Computed values

## HgO4W (I41/a)
DFT (PBEsol) results
calculated band-gap energy: 1.8 eV

## epsilon-Fe2N-type CW2, -0.8% uniaxial strain along [0001]
HSE06 hybrid DFT results
calculated band-gap energy: 0.0 eV
measured: unstrained CW2 (orthorhombic, Pbcn): band gap 0 eV (metallic, no gap)

## O8PtS2 (C2/m)
LAK results
calculated band-gap energy: 2.3 eV

## GaIn6N7 (R3), +2.4% uniaxial strain along [1-100], other dimensions held
HSE06 hybrid DFT results
calculated band-gap energy: 0.6 eV

## AgNa2VSe4 (I-42m), on the lattice of KNa2VSe4
rSCAN results
calculated band-gap energy: 0.7 eV

## Ga5La3Pt (P-62m)
MVS results
calculated band-gap energy: 0.0 eV

## Pb2MnO3 (P-3m1)
r2SCAN meta-GGA results
calculated band-gap energy: 0.0 eV

## Sr2Pt6Si (C2/m), +3% uniaxial strain along [100]
r2SCAN meta-GGA results
calculated band-gap energy: 0.0 eV

## AsCuLi2S4 (I-42m)
PBEsol0 results
calculated band-gap energy: 2.7 eV

## C2H3AuClN (P21/m)
HSE06+D3(BJ) results
calculated band-gap energy: 4.6 eV

## AgKO2 (Cmcm)
evGW0@r2SCAN results
calculated band-gap energy: 3.5 eV

## Hg2OS (I-42d)
HSE06 hybrid DFT results
calculated band-gap energy: 0.0 eV

## HfTe8VZr2 (C2/m)
rev-vdW-DF2 results
calculated band-gap energy: 0.0 eV

## BiSe2 (P-1), at 3 GPa
DFT-LDA results
remark: doubtful: the gap is so narrow that the bands may be crossed or inverted
calculated band-gap energy: 0.1 eV

## BeCd4MgSe6 (P3m1), on the lattice of MgBeZn4Se6
HSE06 hybrid DFT results
calculated band-gap energy: 2.2 eV

## Al3Hf2Ti2 (P6/mmm), +3% uniaxial strain along [1-100]
HSE06 hybrid DFT results
calculated band-gap energy: 0.0 eV